compound	symmetry	case	method	remark	result
bare bixbyite Y2O3(111)	-	O atom (in C5HF6O2; bonded to C, and to Y of the surface) of reacted hexafluoroacetylacetone (enol) (split into C5HF6O2 (on Y) and H (on O)), coverage 0.52 per nm²	r2SCAN on r2SCAN+rVV10 geometries	other products may be lower	Bader charge of O (ground state) -1.22 e
monoclinic HfO2	P21/c	S on O's site next to Zr on Hf's site, charge 0, on the O site with 3 Hf at 2.04 to 2.14 Å	DFT-r2SCAN	-	Bader charge of O (one atom 2.1 Å from the defect's centre) -1.35 e; Bader charge of O (mean over 2 atoms 2.2 Å from the defect's centre) -1.33 e; Bader charge of O (one atom 2.5 Å from the defect's centre) -1.30 e; Bader charge of Hf (one atom 2.7 Å from the defect's centre) 2.54 e; Bader charge of Hf (one atom 2.8 Å from the defect's centre) 2.54 e; Bader charge of O (one atom 3.1 Å from the defect's centre) -1.29 e
low-cristobalite SiO2 (101) facet carrying trimethylsilyloxy groups at 2.4/nm² and OH at 2.4/nm²	-	surface O atom (bonded to H and Si, and to Nb of the adsorbate; 3.3 Å below the adsorbate-free surface's top heavy atom) beside intact adsorbed NbCl5, coverage 0.61 per nm²	r2SCAN on r2SCAN+rVV10 geometries	one of several forms of this termination	Bader charge of O (ground state) -1.47 e; Bader charge of O (with the core hole, counting its charge) -1.04 e
baddeleyite (zirconium(IV) oxide)	-	pair made of Ga incorporated on the Zr sublattice and Y incorporated on the Zr sublattice, charge -2	DFT-r2SCAN	-	Bader charge of O (one atom 4.0 Å from the defect's centre) -1.34 e; Bader charge of O (one atom 4.2 Å from the defect's centre) -1.38 e